DFT results

SevenNet-0 (machine-learned potential) run on Ag5 Al3(11-20) (space group #160), 7.3 Å film finished: surface energy γ = 0.83 J/m²
DFT-LDA run on chalcopyrite AgGaS2(110) (space group #122), 16.0 Å film (remark: doubtful: it includes the strain energy of another functional's geometry) finished: surface energy γ = 0.55 J/m²
BLYP run on Ba2 F1 O3 Y1(100) (space group #129), 4.3 Å film finished: surface energy γ = 0.58 J/m²
optB88-vdW run on TaGa2Al (space group I4/mmm), (100) surface, 3.8 Å film (remark: doubtful: it includes the strain energy of another functional's geometry) finished: surface energy γ = 1.67 J/m²
r²SCAN+D3(BJ) run on Bi1 In1 O3(11-20) (space group #161), 11.7 Å film finished: surface energy γ = 1.27 J/m²
r²SCAN+D3(BJ)-ATM run on Sc2Se (space group Pnma), (100) surface, 7.2 Å film finished: surface energy γ = 1.09 J/m²
MACE-MPA-0+D3(BJ) (machine-learned potential) run on BeZnTe2 (space group Pna21), (010) surface, 12.4 Å film finished: surface energy γ = 0.47 J/m²
SCAN+rVV10 run on ZrRhPdAl (space group I-4m2), (100) surface, 6.2 Å film (remark: doubtful: it includes the strain energy of another functional's geometry) finished: surface energy γ = 2.09 J/m²